DFT results

At the r2SCAN+rVV10 level, Pb2SbAt in R-3m shows a R at λ = 450 nm of 68 %, a R at λ = 550 nm of 60 %, a R at λ = 633 nm of 62 % and a R at λ = 650 nm of 61 %. At the DFT (r2SCAN) level, ordered Hf0.125Zr0.625Ti0.25 in Immm shows a R at λ = 450 nm of 57 %, a R at λ = 550 nm of 58 %, a R at λ = 633 nm of 60 % and a R at λ = 650 nm of 61 %. At the r2SCAN+U level, RbV3F9 in P6/mmm shows a R at λ = 450 nm of 4 %, a R at λ = 550 nm of 3 %, a R at λ = 633 nm of 2 % and a R at λ = 650 nm of 2 %. According to r2SCAN+rVV10, Sr2CuAs2 in C2/m has a R at λ = 450 nm of 41 %, a R at λ = 550 nm of 41 %, a R at λ = 633 nm of 41 % and a R at λ = 650 nm of 41 %.